At the ωB97M-V/SMD//B3LYP-D4 level, the aqueous cleavage of the Zn-O bond of Zn(OH)(H2O)2-OIn(OH)2(H2O) (a cluster model of an oxide of In, Ga, Zn or Sn, such as IGZO or ITO) by acid hydrolysis with H3O⁺ (3 further explicit waters, etchant at 1 mol/L, hydrolysis) (remark: this method missed its lab check; includes the metal's uptake of water; the metal may hold too few waters; forms with a further bridge, which can be much lower, were left out) shows a ΔG(separated reactants → TS) at 25 °C for Zn–O rupture of -29.9 kJ mol⁻¹.
At the DD-PBE0 on HSE06 geometries level, Al on Ga's site next to Ca on Ga's site in wurtzite GaN (space group P63mc) (charge +1, spin 1, about C1 symmetry, nucleus: Ca with 4 N at 2.19 to 2.27 Å, part of the defect, 2.27 Å from the atom with the most spin) (remark: the isotropic part lacks core polarization) shows an isotropic ⁴³Ca hyperfine coupling a of -9.95 MHz and an anisotropic ⁴³Ca hyperfine constant b (A∥ = a + 2b) of 2.91 MHz.
At the r2SCAN with HSE06 band edges level, Zr$_{Si}$ in hafnium silicate (space group I4$_{1}$/amd) (remark: less sure for a partly filled d or f shell; the carriers may be the host's own; a charge may not be stable; the host's gap may be too narrow) shows an E(-2/0) - E$_{VBM}$ of 6.50 eV and an E$_{CBM}$ - E(-2/0) of 0.75 eV.
At the harmonic transition-state theory on rev-vdW-DF2 level, the reaction Ru(dmbd)(CO)3* → Ru(CH3C(CH2)C(CH2)CH2)(CO)3* + H* on Al-terminated RuAl(100) precovered with 14.9 Al per nm² (1.61 nm² cell, dmbd: 2,3-dimethylbutadiene) (remark: this method missed its lab check on clean surfaces' barriers; the barrier may be far too high, as the path may not begin at the reactant's lowest pose; the layer is metastable; DFT didn't follow the whole path; may be too fast, as any rise to the separated fragments isn't counted) shows a log10 of the reactive uptake coefficient per gas-surface collision at T = 300 °C of -1.2.
According to r2SCAN ΔSCF on r2SCAN+rVV10 geometries, a C atom (in C5MoO5; bonded to O and Mo; one of 3 alike) of reacted Mo(CO)6 (split into C5MoO5 (on N and Si) and CO (on N and Si)) on bare β-Si3N4(0001) (coverage 0.67 per nm²) (remark: its lab check passed, but had no case like this; the surface is metastable, as it has a lower form; other products may be lower) has a C 1s binding energy (referenced to the vacuum level of the adsorbate-free surface, calibrated to one measured line) of 292.04 eV.
At the LDA level, nitrogen-doped polar orthorhombic HfO$_{2}$ (space group Pca2_1), N on 3.12% of anion sites, compensating V_O on 1.56% of O sites ((111) film, 0% biaxial, Hf$_{32}$O$_{61}$N$_{2}$ cell, uniform reversal (polar and spacer layers interchange)) (remark: not checked against measurements) shows an E$_{reversed}$ − E$_{initial}$ (dopants fixed in place) of 35.2 meV per formula unit and a half of the polarisation reversal 2P_s along the c-axis of 54.4 μC/cm2.
At the r2SCAN on HSE06 geometries level, Hg$_{Mg}$ in rock salt magnesium oxide (charge +1, spin 1/2, about D4h symmetry, nucleus: Mg with 6 O at 2.06 to 2.14 Å, 3.03 Å from the atom with the most spin, mean of 4 alike) shows a C$_{Q}$(²⁵Mg) of 1.89 MHz and a ∫(ρ↑ − ρ↓) dV over the atom's Voronoi cell of -0.003 electrons.
According to RPBE on r2SCAN+rVV10 geometries, a ferroelectric Pca2_1 ZrO$_{2}$(111) film sandwiched between Ru(0001) electrodes under short-circuit conditions (6 cation planes thick, hcp Ru strained to fit the film, abrupt single-domain model, polarization counted from cubic fluorite, with 1 O added for each outermost cation at its top interface, polarized toward the top interface) (remark: not checked against measurements) has a change in electron barrier height at the top interface relative to the stoichiometric interface of 0.26 eV.
According to BEEF-vdW + harmonic transition-state theory on rescaled rev-vdW-DF2 geometries and vibrations, O outdiffusion at Ru(10$\bar{1}$5) (stepped surface) (14.8 O/nm² adlayer (15 per cell), initial state: weakest-bound atom at its most stable site up to 2.15 Å deep, final state: at its most stable surface site, others adsorbed throughout) (remark: not checked against measurements; the highest saddle may be that of a move along the surface) has a decadic logarithm of the 200 °C rate coefficient in s⁻¹ of 6.3, a decadic logarithm of the 300 °C rate coefficient in s⁻¹ of 7.5 and a decadic logarithm of the 400 °C rate coefficient in s⁻¹ of 8.3.
At the optB88-vdW//rev-vdW-DF2 level, the reaction Si2H6* + F* → SiH3SiH2* + HF* on Ru/Si-terminated CsCl-type RuSi(110) precovered with 12.3 F per nm² (A = 0.97 nm²) (remark: the same calculation in rev-vdW-DF2 missed its lab check on clean surfaces' barriers; the surface itself rearranges; the layer rearranges into a lower form than its reference; an adsorbed state may be short-lived; it may split as it lands; the layer has a lower arrangement that the search missed; may include a further rebuilding of the surface; only an estimate, as no saddle converged) shows an activation energy relative to the separately adsorbed reactants of 1.52 eV.
At the PBEsol (partly with r2SCAN force constants) + T-matrix level, Zn$_{C}$ in diamond (carbon) (defect charge of -2) (remark: not checked against measurements; from a small supercell, whose images affect the defect strongly) shows a lowest resonance frequency in phonon scattering from the phase shifts, including broad resonances of 7.9 THz.
According to a mean-field microkinetic model on RPBE//rev-vdW-DF2 (worse than guessing on published processes), three-step thermal ALD of Rh on the Rh(211) surface with sequential Rh(CH$_{2}$CHCH$_{2}$)(CO)$_{2}$, O$_{2}$ and H$_{2}$ exposures (doses: 10 Pa for 2 s then 100 Pa for 10 s then 100 Pa for 10 s, with 5 s purges) (remark: this model missed its lab check; every site acts as a step edge in the model; the precursor already loosens a ligand as it lands; the model has no sink for the precursor's carbon, so any that stays limits growth; saturation is unsure, as dense layers rebuild the surface; self-limited growth, with solid C favoured) has a net Rh atom uptake per ALD cycle at 100 °C of 1.0 atoms/nm².
According to HSE06 on r2SCAN geometries, an O atom (bonded to 3 Ga; 2.59 Å from the defect) at interstitial H (charge -1; as H on metal; nearest metals Ga at 1.6 Å, Ga at 2.6 Å, Ga at 2.7 Å, Ga at 2.8 Å and Zn at 2.9 Å) in amorphous Ga-Zn oxide (Ga:Zn = 5:1) (remark: such values missed their lab check; a learned potential made the glass; usually not the lowest form at this charge) has a ¹⁷O quadrupole coupling C_Q (eQV_zz/h) of 4.27 MHz.
According to HSE06 ΔSCF, an O atom (bonded to 3 Zr at 2.12 to 2.25 Å; 2.8 Å from the defect's centre; 4.2 Å into the amorphous ZrO2 from the interface) at an O vacancy (charge 0; 5.5 Å into the amorphous ZrO2 from the interface) in a stack of a-ZrO$_{2}$ on a-Al$_{2}$O$_{3}$ (remark: atoms' shifts narrowly missed their lab check; one small model of the interface) has an O 1s binding energy shift relative to the average inside the defect-free amorphous ZrO$_{2}$ of -0.30 eV.
At the LDA level, antiparallel bilayer MgBr$_{2}$ sliding from AbC AcB to AbC BaC stacking (sites labeled bottom to top, uppercase for anions and lowercase for cations) (remark: not checked against measurements; the LDA lacks long-range dispersion) shows an interlayer adhesion energy of 6.95 meV/Å^2.
At the LAK on r2SCAN geometries level, an In atom (bonded to 6 O; 3.60 Å from the defect) at an O vacancy (charge +2; the missing O was bonded to 2 In and 2 Ga; nearest metals Ga at 2.2 Å, Ga at 2.3 Å, In at 2.3 Å, In at 2.4 Å and Ga at 3.6 Å) in amorphous oxide of In and Ga in the atomic ratio 3:1 (remark: such values missed their lab check, which had only other elements; a learned potential made the glass) shows a C_Q(¹¹⁵In) of 102 MHz.
According to HSE06 on r2SCAN+rVV10 geometries, polar orthorhombic (Pca21) HfO2 with Sr on 6.25% of the cation sites and compensating vacancies on 3.12% of the O sites ((111) film at 0% biaxial strain, one quasi-random Hf30Sr2O62 cell, uniform polarization reversal with the polar and spacer layers swapping roles) has a calculated bandgap energy (at the transition state) of 5.7 eV.
According to HSE06-D3(BJ)//r2SCAN+rVV10, the etch step (*Si)3CH + OH(g) → (*Si)3C• + H2O(g) (OH• taking H) on 4H-SiC(000$\bar{1}$) with one H on each top C atom (cell area 0.98 nm²) (remark: not checked against measurements; on the hexagonally stacked one of this polytype's two terraces) has an E$_{rxn}$, isolated reactants to isolated products of -0.82 eV, a reaction energy to the adsorbed products, referenced to the separated reactants, excluding desorption of -1.13 eV and a desorption energy of the volatile product of 0.31 eV.
According to rev-vdW-DF2, Hf(CH3O)(CH3) adsorbed on Si-terminated HfSi(210) (axes b < c < a) has an adsorbate C–O bond length of 1.43 Å.
At the TASK on r2SCAN geometries level, F-43m 3C-SiC with 1.56% S occupancy of the Si site (7.6×10²⁰ cm⁻³) (regular array of uncharged dopant atoms, r2SCAN-optimized cell of the undoped host, site point group -43m, spin-orbit effects omitted) (remark: the same calculation in HSE06 missed its lab check; another form is close in energy, and other methods may prefer it) shows a calculated shift in band-gap energy when the undoped host is given as many electrons, balanced by a uniform positive background charge of -0.045 eV, an optical effective mass of the undoped host with the same number of electrons added in a jellium background of 0.346 m₀ and an unscreened free-carrier plasma energy of the undoped crystal with as many electrons and a uniform neutralising background of 2.45 eV.
According to r²SCAN, an O atom (bonded to 1 Ga and 2 Zn; 3.09 Å from the defect) at an O vacancy (charge 0; the missing O was bonded to 2 Ga and 2 Zn; nearest metals Zn at 1.6 Å, Zn at 1.6 Å, Ga at 1.9 Å, Ga at 2.5 Å and Ga at 3.5 Å) in amorphous oxide of Ga and Zn in the atomic ratio 2:1 (remark: not checked against measurements; a learned potential made the glass; with the core hole its sign may differ) has an initial-state oxygen 1s core-electron binding energy minus its mean value in the film without defects of -0.54 eV and an initial-state ΔBE(O 1s) vs. the same atom without the defect of 0.16 eV.
At the r²SCAN level, an O atom (bonded to 4 Zn; 2.57 Å from the defect) at an O vacancy holding one H (charge +1; as H on metal; the missing O was bonded to 2 In and 2 Zn; nearest metals Zn at 2.0 Å, Zn at 2.0 Å, In at 2.2 Å, In at 2.9 Å and Zn at 3.2 Å) in amorphous oxide of In and Zn in the atomic ratio 1:5 (remark: not checked against measurements; a learned potential made the glass; without the cell's charged background, about 0.2 eV higher per unit of positive charge; with the core hole its sign may differ) shows an initial-state oxygen 1s core-electron binding energy minus its mean value in the film without defects of -0.01 eV and an initial-state ΔBE(O 1s) vs. the same atom without the defect of 0.32 eV.
At the r2SCAN on r2SCAN+rVV10 geometries level, a C atom (in a molecule with no bond to the surface; bonded to 2 H and 2 C; one of 2 alike) of intact adsorbed tricarbonyl(1,3-cyclohexadiene)ruthenium on amorphous Al$_{2}$O$_{3}$ surface at a coverage of 7.2 OH per nm² (surface coverage 0.90 nm⁻²) (remark: one small patch, and a learned potential made the glass; the surface is metastable, as it has a lower form) shows a ground-state partial charge on C from Bader analysis of 0.05 e, a Bader charge of C with the core hole (hole charge included) of -1.09 e and an extra electrons in the adsorbate's Bader volumes with the core hole relative to the ground state (overestimate of charge transfer) of 0.06.
At the r²SCAN level, an O atom (bonded to 1 In and 2 Ga; 3.61 Å from the defect) at interstitial H (charge -1; as a hydroxyl; nearest metals Ga at 2.5 Å, In at 2.6 Å, In at 2.7 Å, In at 3.0 Å and In at 3.2 Å) in In-Ga-Zn oxide (amorphous, 2:3:1 metal atomic ratio) (remark: such values missed their lab check; a learned potential made the glass; it may ionize in a larger cell; metals trap two of the electrons, and in HSE06 such forms are almost never as stable as charge +1) shows a ¹⁷O quadrupole coupling C_Q (eQV_zz/h) of 5.71 MHz and an asymmetry parameter η of the electric field gradient tensor of 0.19.
At the r²SCAN level, the (Ta$_{Hf}$–Mg$_{Hf}$) defect complex in ordered Hf$_{0.5}$Zr$_{0.5}$O$_{2}$ (space group Pc) (polar o-phase, (001) planes stacked Hf/Zr/Hf/Zr, q = -1) (remark: such values missed their lab check) shows an initial-state O 1s ΔBE referenced to the defect-free host (1 atom, distance to defect center 3.0 Å, algebraic minimum over 2 nonequivalent sites at that distance) of -0.54 eV, an initial-state O 1s core-level binding energy shift relative to the pristine crystal for an atom 3.0 Å from the defect center (higher value of 2 inequivalent site types at that distance) of -0.47 eV, an initial-state O 1s core-level shift ΔE$_{B}$ with respect to the perfect crystal for the atom at 3.2 Å from the defect centre of 0.14 eV, an initial-state O 1s core-level shift ΔE$_{B}$ with respect to the perfect crystal for the atom at 3.7 Å from the defect centre of 0.27 eV, an initial-state O 1s core-level shift ΔE$_{B}$ with respect to the perfect crystal for the atom at 3.8 Å from the defect centre of -0.57 eV and an initial-state O 1s ΔBE referenced to the defect-free host (1 atom, distance to defect center 3.9 Å, algebraic minimum over 2 nonequivalent sites at that distance) of -0.15 eV.
At the DLPNO-CCSD(T)/CBS//B3LYP-D4 plus ωB97M-V/SMD solvation with no outer waters and a literature proton hydration energy level, the dissociation of [Pb(C$_{2}$HO$_{4}$)(H$_{2}$O)$_{2}$]⁺ into [Pb(C$_{2}$O$_{4}$)(H$_{2}$O)$_{2}$] and H⁺ in aqueous solution (ligand, in any protonation state: oxalate) (remark: the same calculation in ωB97M-V/SMD missed its lab check; the method's mean absolute error on like measurements is 4.4 log units) shows a pKa (25 °C) of -1.2.
According to r2SCAN+rVV10, the band of the antisymmetric Ru-C stretch of CH bonded to two C and Ru (mixed with the skeletal bend at C bonded to three C and Ru; skeletal bend at CH bonded to two C and Ru; the lower in wavenumber of 2 such; one mode per cell) at the reacting site after the step Ru(EtCp)2 → C14H17Ru* + H* (Ru(EtCp)2 dissociates at a C-H bond of an ethyl's CH3) on Ir(111), with a quarter layer of O in fcc hollows (2×2) (1.0 nm² cell) (remark: such values missed their lab check in r2SCAN+rVV10; the product may have lower forms) has an ω$_{harm}$ of 403 cm-1 and a vibrational wavenumber in the harmonic approximation with hydrogen exchanged for deuterium of 368 cm-1.
According to GGA-PBEsol, polar o-Hf$_{0.75}$Zr$_{0.25}$O$_{2}$ with 6.25% of the cations replaced by Al and 1.56% of the O sites left vacant as compensation (0 GPa, Hf$_{23}$Zr$_{7}$Al$_{2}$O$_{63}$ quasirandom supercell, single configuration, single domain, 1-axis on the long axis, 3-axis on the polarization vector as defined from cubic fluorite) (remark: not checked against measurements) has a piezoelectric coefficient e$_{33}$ of -1.45 C/m², a piezoelectric coefficient e$_{31}$ of -1.90 C/m², a piezoelectric coefficient e$_{32}$ of -1.64 C/m², a piezoelectric coefficient e$_{15}$ of -0.41 C/m² and a piezoelectric coefficient e$_{24}$ of 0.87 C/m².
According to LDA, polar o-Hf$_{0.5}$Zr$_{0.5}$O$_{2}$ with 12.5% of the cations replaced by Gd and 3.12% of the O sites left vacant as compensation (biaxially strained (0%) (111) film, single Hf$_{14}$Zr$_{14}$Gd$_{4}$O$_{62}$ SQS, coherent polarization reversal, O-crossing path through Pbcm (cation planes traversed)) (remark: not checked against measurements) has a polarization switching barrier of 166.3 meV per formula unit, an E$_{reversed}$ − E$_{initial}$ (dopants fixed in place) of 24.2 meV per formula unit and a half of the polarisation reversal 2P_s along the c-axis of 71.5 μC/cm2.
According to r2SCAN ΔSCF on r2SCAN+rVV10 geometries, a C atom (bonded to 3 H and N; one of 8 alike) of intact adsorbed Hf(NMe2)4 on clean NiSi(010) (Pnma setting, b the shortest axis) (surface coverage 0.44 nm⁻²) (remark: not checked against measurements; the thin slab distorts; the surface is metastable, as it has a lower form; partly dissociated, with a bond stretched by over 18%; a charge-transfer final state, so the main line may lie higher) has a core-level C 1s binding-energy shift (relative to C bonded to 3 H and N in gaseous Hf(NMe2)4, a mean over 8 such atoms, after adding the adsorbate-free surface's work function) of -0.17 eV and a final-state (screening) part of the C 1s shift (relative to C bonded to 3 H and N in gaseous Hf(NMe2)4, a mean over 8 such atoms, after adding the adsorbate-free surface's work function) of -1.50 eV.
At the DD-r2SCAN level, the (V$_{O}$–F$_{O}$) defect complex in low quartz (silica) (total magnetic moment 1 μB for q = +2 and 0 μB for q = +1, metastable configuration at q = +1) (remark: one charge is never the lowest (negative U); the pair isn't bound at some charges) shows a configuration coordinate displacement ΔQ for the +2/+1 transition of 3.85 amu^½ Å and a peak atomic displacement for the +2/+1 charge-state pair of 0.58 Å.
According to LAK on r2SCAN geometries, Si-doped GaSb (F-43m, 2.7×10²⁰ cm⁻³, 1.56% of Sb sites substituted) (ordered neutral dopants, r2SCAN+rVV10 lattice parameters of the pristine host, spin-orbit coupling neglected) (remark: not checked against measurements) has an energy of the VBM above the Fermi level for the undoped host at the same hole concentration, assuming rigid bands of 0.164 eV and a density of states at the Fermi energy for a rigid-band model of the pristine host with equal hole density of 2.6e+21 per eV per cm³.